Compound & Space group & Case & Theory & Remark & Result \\
\hline
Si$_3$Se$_4$ & Pbam & +1.6% uniaxial deformation along [010] & LDA & doubtful: it relaxed to a cell whose proportions differ from the given one's by over 8% & energy relative to the unstrained structure 1.494 meV per atom; uniaxial normal stress (compression negative) 1.522 GPa \\
SnPb$_5$S$_4$Se$_2$ & P$\bar{3}$m1 & (11$\bar{2}$0) biaxial strain, ε = +2.4% & r²SCAN+rVV10 & - & energy relative to the unstrained structure 9.837 meV per atom; mean biaxial stress (tension positive) 2.370 GPa \\
Si3Ge2Sn & P3m1 & -2.4% uniaxial strain along [0001] & GFN1-xTB (tight binding) & - & energy relative to the unstrained structure 5.277 meV per atom; uniaxial normal stress (compression negative) -2.839 GPa \\
Na$_3$TeF & Pm$\bar{3}$m & ε = +3.6% along [111], all other strain components zero & r2SCAN & - & energy relative to the unstrained structure 4.893 meV per atom; uniaxial normal stress (compression negative) 2.064 GPa \\
Al$_3$B$_2$P$_3$As$_2$ & R3m & (0001) biaxial strain, ε = +0.75% & r2SCAN & - & energy relative to the unstrained structure 1.282 meV per atom; mean biaxial stress (tension positive) 1.515 GPa \\
Sr2RuH6 & Fm-3m & +2% biaxial strain in the (001) plane & PET-MAD-S 1.6+D3(BJ) (machine-learned potential) & - & energy relative to the unstrained structure 3.738 meV per atom; mean biaxial stress (tension positive) 2.445 GPa \\
pyrite-type SiN$_2$ & - & (001) biaxial strain, ε = -1.2% & r2SCAN & - & energy relative to the unstrained structure 5.885 meV per atom; mean biaxial stress (tension positive) -11.07 GPa \\
VGa$_3$O$_7$ & R3m & +2% biaxial strain in (11$\bar{2}$0), no Poisson relaxation & PET-OMat-S (machine-learned potential) & - & energy relative to the unstrained structure 9.001 meV per atom; mean biaxial stress (tension positive) 5.563 GPa \\
GaSnAgF$_6$ & P3 & (0001) biaxial strain, ε = -1.5% & r2SCAN & - & energy relative to the unstrained structure 2.138 meV per atom; mean biaxial stress (tension positive) -1.689 GPa \\
rutile GeO$_2$ & - & ε = +2.4% along [110], all other strain components zero & PBEsol & - & energy relative to the unstrained structure 7.174 meV per atom; uniaxial normal stress (compression negative) 10.17 GPa \\
CdCN$_2$ & R$\bar{3}$m & (11$\bar{2}$0) biaxial strain, ε = +1.5% & PBEsol & - & energy relative to the unstrained structure 3.308 meV per atom; mean biaxial stress (tension positive) 2.785 GPa \\
Mg$_2$C$_3$ & C2/m & +3.6% uniaxial deformation along [001] & r²SCAN+D4 & - & energy relative to the unstrained structure 3.506 meV per atom; uniaxial normal stress (compression negative) 2.950 GPa \\